LDA on r2SCAN+rVV10 geometries predicts that free-standing TiO$_{2}$ in the rutile structure (P42/mnm, (110) slab, thickness = 4 cation layers) (2×1 supercell, 2 × (O adsorbed as peroxide) per 38 Å² cell on each surface) (remark: not checked against measurements; these methods wrongly put other TiO2 phases below rutile) has a ΔE vs. bulk rutile (P42/mnm) + free O$_{2}$ at 0 K of 323.7 meV per cation.